Crystal	Space group	System	Functional	Result
monoclinic Bi3SbS2Te4	Cm	2D sheet, 1L	r2SCAN+D3(BJ)	formation energy -0.22 eV per atom
rhombohedral PbCdTe2	R-3m	(11-20) facet, 8.8 Å thin film	LDA	CBM depth below vacuum 4.47 eV
nickel monoaluminide (NiAl)	-	(110)-oriented film, ~12 Å thick	PBEsol	unit cell dimension a 2.862 angstrom; b 4.048 angstrom; mean NN distance 2.447 angstrom; out-of-plane distance between the outermost atoms 10.29 angstrom
orthorhombic ZrTi2O	Cmmm	(100) facet, 4.7 Å thin film	PBE	average DOS within approximately ±0.2 eV of the Fermi level 1.344 states/eV per atom
HfCuGe	I4/mmm	-	PBEsol	average volume per atom 15.6 Å3/atom
orthorhombic MnFe2	Cmmm	-	PET-OMat-S (machine-learned potential)	formation energy 0.05 eV per atom
La2Pd4Zn3Ge3	P6/mmm	-	r2SCAN	average DOS within approximately ±0.4 eV of the Fermi level 0.403 states/eV per atom
monoclinic Y3ScGaInN6	Cm	-	PBE	average volume per atom 13.3 Å3/atom